Relaxed structures from a DFT study of one impact of a neutral 5 eV O atom on fluorinated monoclinic HfO2(-111), with 18.3 F per nm²; incident along the normal, on a line that passes 1.14 Å from F 1.0 Å above the top and 1.30 Å from Hf 0.5 Å below the top

They can include metastable forms, forms that only their symmetry keeps from distorting, and reference structures, such as a clean host or a free molecule. Many lattices were held, and may come from another functional. Learned potentials proposed many of the starting structures, and made any amorphous part.

A slab after an impact (48 F, 36 Hf and 49 O atoms), relaxed in r2SCAN with the first 45 atoms held:
133
Lattice="11.8704 0 0 -4.9449 11.0328 0 0 0 24.8" pbc="T T F"
F 9.338 1.95 2.002
F 3.736 5.632 2
F -1.868 9.308 2
F 6.496 1.331 2.55
F 0.893 5.012 2.549
F 7.156 8.689 2.55
F 2.478 2.905 2.79
F 8.741 6.584 2.793
F 3.136 10.257 2.793
F -0.059 2.375 2.91
F 6.208 6.051 2.912
F 0.603 9.726 2.913
F 7.902 3.656 3.112
F 2.297 7.333 3.113
F -3.308 11.009 3.113
F 10.588 0.273 3.436
F 4.982 3.952 3.436
F -0.624 7.63 3.437
O 4.238 0.622 3.831
Hf 9.644 2.478 3.787
O -1.368 4.301 3.831
Hf 4.039 6.155 3.787
O 4.898 7.978 3.832
Hf -1.566 9.832 3.787
Hf 6.326 0.195 4.047
Hf 0.721 3.875 4.045
Hf 6.986 7.552 4.046
Hf 3.796 2.488 4.232
Hf -1.809 6.166 4.234
Hf 4.457 9.844 4.234
F 8.348 0.873 4.5
F 2.743 4.551 4.499
F -2.862 8.229 4.502
Hf 0.484 0.349 4.714
Hf 6.749 4.027 4.713
Hf 1.144 7.705 4.713
F 1.806 2.053 4.871
O 5.873 2.157 4.941
F 8.072 5.729 4.874
O 0.267 5.835 4.941
F 2.467 9.407 4.875
O 6.533 9.512 4.942
O -0.677 2.062 5.205
O 5.588 5.74 5.205
O -0.017 9.419 5.206
O 8.501 3.228 5.464
O 2.894 6.904 5.464
O -2.715 10.584 5.459
O 3.81 2.907 6.173
O -1.794 6.59 6.171
O 4.463 10.285 6.184
O 6.588 0.163 6.468
O 1.014 3.879 6.477
O 7.242 7.573 6.474
O 0.205 0.248 6.828
O 6.464 3.936 6.808
O 0.881 7.609 6.827
Hf 5.524 1.96 7.071
Hf -0.104 5.649 7.091
Hf 6.141 9.338 7.1
O 4.207 0.419 7.294
Hf -0.284 2.317 7.299
O -1.381 4.095 7.255
Hf 5.967 5.983 7.292
O 4.861 7.777 7.306
Hf 0.359 9.666 7.307
Hf 8.532 3.464 7.528
O 4.018 5.352 7.521
Hf 2.923 7.136 7.524
O -1.595 9.039 7.519
Hf -2.683 10.823 7.517
O 9.663 1.68 7.579
Hf 2.75 3.789 7.718
Hf -2.875 7.481 7.708
Hf 8.333 0.152 7.753
O 1.767 1.843 8.007
O 8 5.539 7.961
O 2.426 9.213 8.035
O 7.264 1.9 8.208
O 1.638 5.564 8.346
O -3.986 9.26 8.352
O -1.169 6.562 8.634
O 4.484 2.851 8.652
O 5.023 10.197 8.675
O -0.223 2.613 9.359
O 5.966 6.149 9.368
O 0.362 9.889 9.373
O 2.614 0.023 9.632
O 9.051 3.895 9.584
O 3.265 7.327 9.658
O -3.255 7.289 9.839
O 2.418 3.597 9.861
F 0.133 0.057 9.974
F 0.822 7.388 9.996
O 2.964 10.979 10.027
Hf 1.485 1.76 10.113
F 6.552 3.583 10.082
Hf 7.748 5.421 10.074
Hf 2.108 9.099 10.096
F -0.096 4.944 10.292
F 6.118 8.535 10.293
F 5.535 1.166 10.446
Hf 4.509 3.252 10.579
Hf -1.187 6.963 10.584
Hf 5.112 10.519 10.638
O 9.682 1.54 10.695
Hf 1.961 5.573 10.726
Hf -3.695 9.254 10.738
Hf -1.367 3.432 11.016
O 4.037 5.096 11.018
O -1.622 8.829 10.983
Hf 4.853 6.927 11.096
Hf -0.802 10.645 11.103
Hf 7.44 1.657 11.333
F 3.29 1.807 11.403
F -2.383 5.532 11.438
F 3.894 9.074 11.407
F 0.297 2.122 11.701
F 6.623 5.778 11.716
F 0.977 9.502 11.72
F -2.928 10.748 11.918
O 9.339 0.942 12.01
F 8.409 3.297 11.978
F 0.099 6.557 12.037
F 2.745 6.961 11.985
F 6.498 10.105 12.017
F 5.754 2.824 12.159
F 1.712 4.418 12.211
F 8.029 8.079 12.219
F 6.974 0.632 12.812
F -1.053 3.902 12.814
F 4.364 0.018 12.934
F 5.194 7.459 12.874

A slab after an impact (48 F, 36 Hf and 49 O atoms), relaxed in PBEsol with the first 45 atoms held:
133
Lattice="11.8704 0 0 -4.9449 11.0328 0 0 0 24.8" pbc="T T F"
F 9.338 1.95 2.002
F 3.736 5.632 2
F -1.868 9.308 2
F 6.496 1.331 2.55
F 0.893 5.012 2.549
F 7.156 8.689 2.55
F 2.478 2.905 2.79
F 8.741 6.584 2.793
F 3.136 10.257 2.793
F -0.059 2.375 2.91
F 6.208 6.051 2.912
F 0.603 9.726 2.913
F 7.902 3.656 3.112
F 2.297 7.333 3.113
F -3.308 11.009 3.113
F 10.588 0.273 3.436
F 4.982 3.952 3.436
F -0.624 7.63 3.437
O 4.238 0.622 3.831
Hf 9.644 2.478 3.787
O -1.368 4.301 3.831
Hf 4.039 6.155 3.787
O 4.898 7.978 3.832
Hf -1.566 9.832 3.787
Hf 6.326 0.195 4.047
Hf 0.721 3.875 4.045
Hf 6.986 7.552 4.046
Hf 3.796 2.488 4.232
Hf -1.809 6.166 4.234
Hf 4.457 9.844 4.234
F 8.348 0.873 4.5
F 2.743 4.551 4.499
F -2.862 8.229 4.502
Hf 0.484 0.349 4.714
Hf 6.749 4.027 4.713
Hf 1.144 7.705 4.713
F 1.806 2.053 4.871
O 5.873 2.157 4.941
F 8.072 5.729 4.874
O 0.267 5.835 4.941
F 2.467 9.407 4.875
O 6.533 9.512 4.942
O -0.677 2.062 5.205
O 5.588 5.74 5.205
O -0.017 9.419 5.206
O 8.502 3.228 5.459
O 2.896 6.904 5.46
O -2.712 10.585 5.459
O 3.808 2.903 6.173
O -1.792 6.592 6.172
O 4.463 10.283 6.183
O 6.588 0.162 6.463
O 1.017 3.878 6.477
O 7.244 7.57 6.472
O 0.207 0.249 6.827
O 6.466 3.937 6.81
O 0.88 7.608 6.827
Hf 5.524 1.955 7.064
Hf -0.104 5.645 7.087
Hf 6.144 9.334 7.095
O -1.384 4.094 7.242
O 4.205 0.419 7.301
Hf -0.279 2.318 7.296
Hf 5.974 5.986 7.29
O 4.86 7.777 7.31
Hf 0.364 9.669 7.304
Hf 8.53 3.457 7.523
O 4.021 5.349 7.514
Hf 2.921 7.129 7.519
O -1.59 9.035 7.514
Hf -2.686 10.815 7.516
O 9.665 1.676 7.56
Hf 2.751 3.791 7.722
Hf -2.873 7.484 7.714
Hf 8.336 0.153 7.753
O 1.771 1.841 8.005
O 8.008 5.537 7.96
O 2.429 9.212 8.027
O 7.264 1.898 8.2
O 1.64 5.564 8.345
O -3.984 9.258 8.348
O 4.484 2.845 8.646
O -1.167 6.556 8.63
O 5.028 10.198 8.668
O -0.235 2.599 9.356
O 5.966 6.146 9.359
O 0.361 9.885 9.364
O 2.618 0.015 9.629
O 9.06 3.884 9.578
O 3.269 7.321 9.648
O -3.253 7.29 9.842
O 2.418 3.6 9.863
F 0.135 0.053 9.989
F 0.827 7.384 10.004
O 2.969 10.984 10.019
Hf 1.491 1.757 10.099
F 6.554 3.589 10.076
Hf 7.755 5.416 10.061
Hf 2.115 9.098 10.081
F -0.088 4.938 10.299
F 6.128 8.53 10.286
F 5.549 1.156 10.449
Hf 4.519 3.24 10.573
Hf -1.186 6.952 10.587
Hf 5.113 10.502 10.635
O 9.702 1.523 10.733
Hf 1.973 5.572 10.724
Hf -3.688 9.247 10.751
Hf -1.362 3.428 11.015
O 4.047 5.086 11.007
O -1.612 8.821 10.981
Hf 4.857 6.919 11.075
Hf -0.797 10.636 11.09
Hf 7.447 1.636 11.355
F 3.289 1.805 11.393
F -2.389 5.527 11.443
F 3.878 9.076 11.411
F 0.323 2.137 11.69
F 6.63 5.771 11.699
F 0.99 9.502 11.705
F -2.916 10.734 11.927
O 9.337 0.91 12.023
F 8.416 3.28 11.982
F 2.761 6.951 11.988
F 6.493 10.091 12.023
F 0.081 6.567 12.055
F 5.761 2.811 12.161
F 1.711 4.448 12.227
F 8.049 8.071 12.233
F 6.992 0.623 12.85
F -1.044 3.881 12.822
F 5.233 7.468 12.842
F 4.381 0.009 12.922

A slab after an impact (48 F, 36 Hf and 49 O atoms), relaxed in RPBE with the first 45 atoms held:
133
Lattice="11.8704 0 0 -4.9449 11.0328 0 0 0 24.8" pbc="T T F"
F 9.338 1.95 2.002
F 3.736 5.632 2
F -1.868 9.308 2
F 6.496 1.331 2.55
F 0.893 5.012 2.549
F 7.156 8.689 2.55
F 2.478 2.905 2.79
F 8.741 6.584 2.793
F 3.136 10.257 2.793
F -0.059 2.375 2.91
F 6.208 6.051 2.912
F 0.603 9.726 2.913
F 7.902 3.656 3.112
F 2.297 7.333 3.113
F -3.308 11.009 3.113
F 10.588 0.273 3.436
F 4.982 3.952 3.436
F -0.624 7.63 3.437
O 4.238 0.622 3.831
Hf 9.644 2.478 3.787
O -1.368 4.301 3.831
Hf 4.039 6.155 3.787
O 4.898 7.978 3.832
Hf -1.566 9.832 3.787
Hf 6.326 0.195 4.047
Hf 0.721 3.875 4.045
Hf 6.986 7.552 4.046
Hf 3.796 2.488 4.232
Hf -1.809 6.166 4.234
Hf 4.457 9.844 4.234
F 8.348 0.873 4.5
F 2.743 4.551 4.499
F -2.862 8.229 4.502
Hf 0.484 0.349 4.714
Hf 6.749 4.027 4.713
Hf 1.144 7.705 4.713
F 1.806 2.053 4.871
O 5.873 2.157 4.941
F 8.072 5.729 4.874
O 0.267 5.835 4.941
F 2.467 9.407 4.875
O 6.533 9.512 4.942
O -0.677 2.062 5.205
O 5.588 5.74 5.205
O -0.017 9.419 5.206
O 8.513 3.249 5.51
O 2.895 6.916 5.501
O -2.688 10.593 5.511
O 3.763 2.869 6.241
O -1.826 6.575 6.24
O 4.446 10.242 6.238
O 6.578 0.151 6.526
O 0.966 3.818 6.526
O 7.25 7.514 6.525
O 0.218 0.273 6.839
O 6.459 3.941 6.864
O 0.84 7.608 6.859
Hf 5.505 1.951 7.144
Hf 6.154 9.313 7.146
Hf -0.116 5.628 7.151
Hf -0.324 2.279 7.368
Hf 5.95 5.981 7.377
O 4.856 7.756 7.406
Hf 0.372 9.653 7.357
O 4.211 0.4 7.458
O -1.392 4.069 7.482
O 9.628 1.658 7.561
Hf 8.483 3.426 7.611
O 4.01 5.308 7.553
Hf 2.889 7.09 7.606
O -1.554 9.013 7.616
Hf -2.701 10.785 7.589
Hf -2.874 7.482 7.843
Hf 8.374 0.1 7.896
Hf 2.723 3.79 7.861
O 7.986 5.564 8.144
O 2.363 9.181 8.122
O 1.667 1.858 8.215
O 7.239 1.873 8.277
O 1.609 5.545 8.294
O -3.948 9.247 8.28
O 4.436 2.822 8.812
O -1.183 6.52 8.829
O 5.27 10.222 8.792
O 5.84 6.053 9.523
O 0.34 9.811 9.641
O -0.485 2.207 9.69
O 3.352 7.384 9.733
O 2.704 0.068 9.795
O 8.898 3.76 9.764
O 3.229 10.797 10.012
O 2.348 3.568 10.177
Hf 7.66 5.389 10.218
O -3.246 7.297 10.245
Hf 2.201 9.031 10.209
Hf 1.397 1.684 10.277
F 6.401 3.689 10.435
F 0.789 7.373 10.424
F -0.158 4.692 10.624
F -4.636 10.839 10.601
F 6.245 8.383 10.678
F 5.632 1.133 10.779
Hf 4.505 3.087 10.791
Hf -1.138 6.759 10.809
Hf 5.155 10.329 10.836
Hf -0.863 10.538 11.134
Hf 10.159 3.113 11.217
Hf 4.676 6.72 11.295
O -1.488 8.638 11.48
O 3.95 4.844 11.572
F 3.935 8.842 11.642
F 3.244 1.671 11.676
F 9.397 5.349 11.666
O 10.065 1.096 11.797
Hf -3.72 8.799 11.814
Hf 1.755 4.859 11.928
F 6.696 5.935 11.939
F 0.764 2.671 12.008
F 8.103 2.622 12.081
F 1.729 9.999 12.071
F 2.527 6.715 12.207
F -2.776 10.497 12.434
O 9.042 0.329 12.506
F 0.071 6.073 12.524
F 6.491 9.703 12.643
Hf 6.91 1.055 12.718
F 5.576 2.672 12.728
F 4.872 0.129 12.997
F -1.392 3.583 13.06
F 4.961 7.151 13.159
F 8.399 7.697 13.316
F 2.129 4.219 13.651
F 7.101 0.99 14.581
